Computed values

formula, space group, case, theory, remark, result
zinc-blende SiGe, F-43m, "interstitial F next to interstitial O, an ordered alloy, charge +1, Cs symmetry", PBEsol at r2SCAN's lattice, -, length of the O–Si bond at the defect center in a supercell of 64 lattice sites with single-k-point sampling 1.625 angstrom; length of the F–Si bond at the defect center in a supercell of 64 lattice sites with single-k-point sampling 1.688 angstrom
clean C54-TiSi₂(001) slab, -, "O atom (bonded to Si and Ti of the surface) of reacted SO2 (split into 2 × O (on Si and Ti) and S (on Si and Ti)), coverage 0.64 per nm²", r2SCAN+rVV10, "the thin slab distorts; the surface is metastable, as it has a lower form; other products may be lower", adsorbate–surface O–Si bond length 1.69 angstrom; adsorbate–surface O–Ti bond length 1.85 angstrom; vertical offset Δz from the highest non-H atom of the pre-adsorption surface 1.2 angstrom